According to DFT (r2SCAN), Pd4Co3B3 [P6_3mc, hexagonal] has a heat of formation of -0.11 eV per atom.

According to r2SCAN+U, CoF2 [P-31m] has a heat of formation of -2.33 eV per atom. In experiments on CoF2 (P42/mnm), the formation enthalpy is -661.1 kJ/mol (298 K).

At the r2SCAN+U level, FeCuLi2O4 [P2/c, monoclinic] shows a heat of formation of -1.57 eV per atom.

According to r2SCAN+rVV10, Pd3NdH4 [P4mm, tetragonal] has a heat of formation of -0.34 eV per atom.

According to DFT (r2SCAN), cesium ruthenate (Cs2RuO4) [Pnma, orthorhombic] has a heat of formation of -1.50 eV per atom.

At the r2SCAN+U level, ZrV2O6 [Pbca] shows a heat of formation of -2.89 eV per atom.

According to hybrid DFT (HSE06), K3AsTeS3 [Pnma, orthorhombic] has a heat of formation of -0.90 eV per atom.

According to DFT (r2SCAN), Sr2Gd2O5 [P-3m1] has a heat of formation of -3.37 eV per atom.